Compound, Space group, Case, Theory, Remark, Result
cubic Ga1 Li2 Rh1, No. 216, -, TASK, not checked against measurements, ballistic conductance per area (across the (001) plane) 0.801 ×10¹⁵ S/m²; ballistic conductance per area (across the (110) plane) 0.755 ×10¹⁵ S/m²; ballistic conductance per area (across the (111) plane) 0.759 ×10¹⁵ S/m²; ballistic conductance per area (mean over all planes) 0.775 ×10¹⁵ S/m²
the gas-phase dissociative ionization e⁻ + GeH2(tBu) → GeH2 + tBu⁺ + 2 e⁻, -, -, ωB97M-V//ωB97X-D3(BJ), not checked against measurements, thermochemical threshold energy at 0 K 8.34 eV
α-Ge, -, "Znᵢ center, charge state 0, 1×10²⁰ defects per cm³", r²SCAN + T-matrix and Boltzmann transport, this method missed its lab check; sensitive to a small gap between the defect's levels, lattice thermal conductivity at 200 K 50.6 W/(m K); lattice thermal conductivity at 400 K 28.4 W/(m K); lattice thermal conductivity at 600 K 20.0 W/(m K)
the aqueous cleavage of the Si-O bond of Si(OH)3-OH by HF, -, "2 further explicit waters, etchant at 1 mol/L, an alternative to the lowest path found, associative path", PBE0-D3(BJ)/SMD//B3LYP-D4, this method missed its lab check, Gibbs energy barrier at 25 °C (largest rise from the reactants or any minimum reached first) 71.8 kJ/mol
amorphous gallium-zinc oxide (5:1 Ga:Zn), -, "Zn atom (neighbours O at 1.91, 2.00, 2.06, 2.16 and 2.34 Å; nearest metal Ga at 2.81 Å; 6.13 Å from the defect) at an O vacancy holding one H (charge 0; as H on metal; the missing O was bonded to 3 Ga; nearest metals Ga at 1.8 Å, Ga at 1.9 Å, Ga at 2.3 Å, Ga at 2.9 Å and Ga at 3.3 Å)", HSE06 on r²SCAN geometries, a learned potential made the glass; this form is never the stable one in HSE06, net s spin on the atom (in its PAW sphere) 0.007 electrons; net p spin on the atom (in its PAW sphere) 0.004 electrons; net d spin on the atom (in its PAW sphere) 0.002 electrons
wurtzite AlN, No. 186, Er(Al) center, DD-RSH-CAM, -, emission width at 300 K (electron capture at charge +1) 0.61 eV
amorphous In-Ga-Zn-O (In:Ga:Zn = 1:4:1), -, "Ga atom (bonded to 5 O; 3.68 Å from the defect) at interstitial H (charge -1; as a hydroxyl; nearest metals Ga at 2.4 Å, Ga at 2.5 Å, In at 2.6 Å, Ga at 2.7 Å and In at 2.9 Å)", r2SCAN, "such values missed their lab check; a learned potential made the glass; metals trap two of the electrons, and in HSE06 such forms are almost never as stable as charge +1; includes a lasting rearrangement of the glass", quadrupole coupling C_Q of ⁷¹Ga 11.7 MHz; field-gradient asymmetry η 0.13
cubic Si, No. 227, "(111) cleavage with C replacing Si atoms at the fracture plane, C areal density 1.95 nm⁻², i.e. 1 per 4 in-plane primitive cells, uncharged cell, interlayer spacing 2.36 Å at the cut", r2SCAN, "not checked against measurements; may depend on the slab's thickness; less certain, as the guest may lift the face's reconstruction", "change in the relaxed work of separation per C atom (its segregation energy from the crystal to the new surface, negative if it embrittles) -0.49 eV; relative change in the relaxed work of separation (from the pure crystal's) -5.1 %; relaxed work of separation (both faces together) 2.88 J/m²"
amorphous HfO₂ surface bearing 6.7 OH groups per nm², -, "reaction Hf(NMe2)4 → HfC8H24N4(H)* (in which the surface's O-H bond parts, with what it took from the surface in brackets; Hf(NMe2)4 = tetrakis(dimethylamido)hafnium) at a full inhibitor layer of iodoethane (bound by EtI → C2H5* + I*; 1.7 per nm²), A = 1.19 nm², P = 10 Pa", transition-state theory on rev-vdW-DF2//r²SCAN+rVV10, "not checked against measurements; crowded by its periodic images; from a constrained structure, not a true saddle; one patch of a glass that a learned potential made; other bonds change too; the product can fall back, so it assumes a further step that takes 1 s; with estimated vibrations", "log10 of the net rate per site in s⁻¹, ignoring competing reactions (150 °C) -1.6; log10 of the net rate per site in s⁻¹, ignoring competing reactions (250 °C) -5.3; log10 of the net rate per site in s⁻¹, ignoring competing reactions (350 °C) -7.7"
gaseous SnH2Me2, -, name: dihydridodimethyltin, r²SCAN-D4//ωB97X-D3(BJ), not checked against measurements, vertical ionization energy 9.85 eV; adiabatic ionization energy 8.96 eV
gaseous PH2(NH2), -, name: aminophosphine, ωB97M-V//ωB97X-D3(BJ), -, change in the cation's energy on relaxing from the neutral's geometry -1.32 eV
first intermediate in the aqueous cleavage of the Si-N bond of Si(NH2)2-NH in the ring Si(NH2)2NH(SiH2NH)2 (a cluster model of silicon nitride) by HF, -, "3 further explicit waters, etchant at 1 mol/L, associative path; at this point: adduct", B3LYP-D4/C-PCM, -, Si-N distance (bond to the leaving group) 1.748 Å; Si-F distance (new bond) 1.734 Å; angle between the new bond and the bond to the leaving group 91 degrees